First-principles data

formula & system & theory & remark & result \\
\hline
reaction of HF with SiH₂(GeH₃)–GeH₃ (model compound for SiGe) that cleaves the Si–Ge linkage in aqueous solution & 3 additional explicit waters, etchant concentration 1 mol/L, associative mechanism, alternative to the lowest-energy path located & ωB97M-V/SMD//B3LYP-D4 & this method missed its lab check; ωB97M-V's barriers for Ge and SiGe are far above those from measured etch rates & Gibbs energy of activation at 25 °C taken as the largest increase from the reactants or any preceding minimum 96.7 kJ/mol \\
aqueous Si(OH)₃-CH₂CH₂SiH₃ + F⁻ reaction (Si-C cleavage, SiC or SiCO cluster model) & 3 extra explicit H2O, [etchant] = 1 M, associative pathway & ωB97M-V/C-PCM//B3LYP-D4 & this method missed its lab check & Gibbs energy of activation at 25 °C taken as the largest increase from the reactants or any preceding minimum 161.9 kJ/mol; log10 of the pseudo-first-order Eyring rate constant per bond in s⁻¹ at 25 °C and 1 mol/L etchant -15.6 \\
Si-N bond scission by aqueous H₂SO₄ in Si(NH₂)₂F-NHSiH₃ (a model cluster for Si3N4) & 3 more waters included explicitly, 1 mol dm⁻³ etchant with its components already associated, proceeds associatively & r²SCAN-D4/SMD//B3LYP-D4 & this method missed its lab check; probably overstates the barrier, as another protonated group would leave first; ωB97M-V's Si-N barriers are far below those from measured etch rates & Gibbs energy of activation at 25 °C taken as the largest increase from the reactants or any preceding minimum 33.9 kJ/mol; log10 of the per-bond transition state theory rate in s⁻¹ at 25 °C with 1 M preformed etchant complex 6.9 \\
Ga–N bond scission in GaCl₂(H₂O)-NH₂, a molecular model of GaN, via acidic hydrolysis with H₃O⁺ in water & extra explicit H2O: 3, etchant: 1 mol/L, reaction type: hydrolysis & PBE0-D3(BJ)/SMD//B3LYP-D4 & this method missed its lab check; the metal has fewer neighbors than in many solids, so may react far more easily than its film; the metal may hold too few waters; ωB97M-V's barriers on metals are below measured ones & Gibbs energy of activation at 25 °C taken as the largest increase from the reactants or any preceding minimum 59.7 kJ/mol; log10 of the pseudo-first-order Eyring rate constant per bond in s⁻¹ at 25 °C and 1 mol/L etchant 2.3 \\
the aqueous cleavage of the Ge-O bond of GeH3-OH by HF2⁻ & 3 further explicit waters, etchant at 1 mol/L, an alternative to the lowest path found, associative path & ωB97M-V/C-PCM//B3LYP-D4 & this method missed its lab check; rough, as a constrained structure stands in for a saddle & Gibbs energy of activation at 25 °C taken as the largest increase from the reactants or any preceding minimum 63.8 kJ/mol \\
aqueous reaction in which F⁻ breaks the Ge-Ge bond of the Ge model cluster Ge(GeH₃)F₂-GeH₃ & 3 extra explicit H2O, [etchant] = 1 M, associative pathway & ωB97M-V/C-PCM//B3LYP-D4 & this method missed its lab check; B3LYP-D4 and ωB97M-V disagree, so the saddle may be misplaced; ωB97M-V's barriers for Ge and SiGe are far above those from measured etch rates & Gibbs energy of activation at 25 °C taken as the largest increase from the reactants or any preceding minimum 110.6 kJ/mol; log10 of the pseudo-first-order Eyring rate constant per bond in s⁻¹ at 25 °C and 1 mol/L etchant -6.6 \\
Si-H bond cleavage in Si(GeH₃)F₂-H (SiGe cluster model) by aqueous OH⁻ & 3 additional explicit waters, etchant concentration 1 mol/L, associative mechanism, alternative to the lowest-energy path located & ωB97M-V/C-PCM//B3LYP-D4 & this method missed its lab check; rough, as a constrained structure stands in for a saddle & Gibbs energy of activation at 25 °C taken as the largest increase from the reactants or any preceding minimum 83.9 kJ/mol \\
aqueous oxidation of the Si-Si bond of SiH(GeH3)(SiH3)-SiH3 (a cluster model of SiGe) by HO2⁻ & 1 M etchant, +3 explicit H2O, multi-step oxidation & ωB97M-V/C-PCM//B3LYP-D4 & this method missed its lab check & Gibbs energy of activation at 25 °C taken as the largest increase from the reactants or any preceding minimum 40.3 kJ/mol; log10 of the pseudo-first-order Eyring rate constant per bond in s⁻¹ at 25 °C and 1 mol/L etchant 5.7 \\
reaction of HCl with Y(OH)₂(H₂O)–OY(OH)₂(H₂O) (model compound for Y₂O₃) that cleaves the Y–O linkage in aqueous solution & 3 additional explicit water molecules, 1 M preassociated etchant, incoming ligand binds to the metal first & LC-ωPBE-D3(BJ)/SMD//B3LYP-D4 & this method missed its lab check; the metal has fewer neighbors than in many solids, so may react far more easily than its film; the metal may hold too few waters; ωB97M-V's barriers on metals are below measured ones; forms with a further bridge, which can be much lower, were left out & Gibbs energy of activation at 25 °C taken as the largest increase from the reactants or any preceding minimum 50.6 kJ/mol; log10 of the per-bond transition state theory rate in s⁻¹ at 25 °C with 1 M preformed etchant complex 3.9 \\
cleavage of the Si–C bond in Si(CH₂SiH₃)F₂-CH₂SiH₃ (model cluster for SiC or SiCO) by aqueous OH⁻ & 3 extra explicit H2O, [etchant] = 1 M, associative pathway & ωB97M-V/C-PCM//B3LYP-D4 & this method missed its lab check & Gibbs energy of activation at 25 °C taken as the largest increase from the reactants or any preceding minimum 118.6 kJ/mol; log10 of the pseudo-first-order Eyring rate constant per bond in s⁻¹ at 25 °C and 1 mol/L etchant -8.0 \\
the aqueous cleavage of the Ge-Si bond of GeHF2-SiH3 (a cluster model of SiGe) by water & 3 further explicit waters, in pure water, associative path & LC-ωPBE-D3(BJ)/SMD//B3LYP-D4 & this method missed its lab check; ωB97M-V's barriers for Ge and SiGe are far above those from measured etch rates & Gibbs energy of activation at 25 °C taken as the largest increase from the reactants or any preceding minimum 172.8 kJ/mol; log10 of the per-bond transition state theory rate in s⁻¹ at 25 °C in pure H2O -17.5 \\
aqueous cleavage of the Si-H bond of Si(SiH3)3-H (a cluster model of silicon) by water (helped by F⁻) & 3 additional explicit waters, etchant concentration 1 mol/L, associative mechanism, alternative to the lowest-energy path located & LC-ωPBE-D3(BJ)/SMD//B3LYP-D4 & this method missed its lab check & Gibbs energy of activation at 25 °C taken as the largest increase from the reactants or any preceding minimum 160.7 kJ/mol \\
the aqueous cleavage of the Ge-Ge bond of GeH2(GeH3)-GeH3 (a cluster model of germanium) by NH3 & 3 further explicit waters, etchant at 1 mol/L, direct path with no adduct & PBE0-D3(BJ)/SMD//B3LYP-D4 & this method missed its lab check; ωB97M-V's barriers for Ge and SiGe are far above those from measured etch rates & Gibbs energy of activation at 25 °C taken as the largest increase from the reactants or any preceding minimum 152.9 kJ/mol; log10 of the pseudo-first-order Eyring rate constant per bond in s⁻¹ at 25 °C and 1 mol/L etchant -14.0 \\
Si–O bond-breaking reaction between HF and the borosilicate glass model anion Si(OH)₃-OB(OH)₃⁻ under aqueous conditions & 3 extra explicit H2O, [etchant] = 1 M, associative pathway & PBE0-D3(BJ)/SMD//B3LYP-D4 & this method missed its lab check & Gibbs energy of activation at 25 °C taken as the largest increase from the reactants or any preceding minimum 63.6 kJ/mol; log10 of the pseudo-first-order Eyring rate constant per bond in s⁻¹ at 25 °C and 1 mol/L etchant 1.6 \\
cleavage of the SiHF-Si backbond by OH⁻ in water on an edge of the H-capped Si10 cage model of Si(100) & 3 extra explicit H2O, [etchant] = 1 M, associative pathway & PBE0-D3(BJ)/SMD//B3LYP-D4 & this method missed its lab check; rough, as its top isn't a saddle & Gibbs energy of activation at 25 °C taken as the largest increase from the reactants or any preceding minimum 47.1 kJ/mol; log10 of the pseudo-first-order Eyring rate constant per bond in s⁻¹ at 25 °C and 1 mol/L etchant 4.5 \\
the aqueous cleavage of the Si-N bond of Si(OH)2-NH in the ring Si(OH)2NH(SiH2NH)3 (a cluster model of silicon nitride) by H3PO4 & 3 further explicit waters, etchant at 1 mol/L, associative path & PBE0-D3(BJ)/SMD//B3LYP-D4 & this method missed its lab check; ωB97M-V's Si-N barriers are far below those from measured etch rates & Gibbs energy of activation at 25 °C taken as the largest increase from the reactants or any preceding minimum 38.0 kJ/mol; log10 of the pseudo-first-order Eyring rate constant per bond in s⁻¹ at 25 °C and 1 mol/L etchant 6.1 \\